DFT results

Calculations on V_As^0 (4-fold site) in La2Ir4CuAs3 (lanthanum iridium copper arsenide) (P-4m2) (40-atom cell, chemical potentials of the pure elements) with DFT-PBEsol yield an E_form of 3.61 eV.

Calculations on the (11-20) surface of Cu4Al3 (R3m) (5.4 Å film) with DFT-r2SCAN yield a N(E) within ~0.2 eV of EF of 0.397 states/eV per atom.

With vdW-DF-cx, we obtain for the Fe-Co-Ni compound Fe2CoNi5 (Pbam) a N(E) within ~0.4 eV of EF of 0.829 states/eV per atom, a spin polarization around the Fermi energy of -52.63 % and a largest atomic spin magnetic moment of 2.822 μ_B.

With vdW-DF-cx, we obtain for Ga_In^0 (site 4 of 5) in In5GaSe6 (indium gallium selenide) (P3m1) (36-atom cell, chemical potentials of the pure elements) (remark: doubtful: it includes the strain energy of another functional's geometry) an E_form of -0.13 eV.

With PET-MAD-S 1.6 (machine-learned potential), we obtain for V_P^0 (next to 2 Ga and 2 In) in In3GaP4 (indium gallium phosphide) (P-4m2) (32-atom cell, chemical potentials of the pure elements) an E_form of 2.89 eV.

Calculations on Ac2PH2Br (P-3m1) with DFT-r2SCAN yield an a of 4.296 angstrom and a c of 8.460 angstrom.

With SCAN+rVV10, we obtain for a (101) slab of Mo-Cu compound MoCu (P4/mmm) (film thickness 8.7 Å) a theoretical band-gap energy of 0.00 eV.

Calculations on As_Si in Sc4Si3 (scandium silicide) (I-43d) (sublattice concentration 1/12) with DFT-HSE06 yield an energy of substitution of -1.29 eV.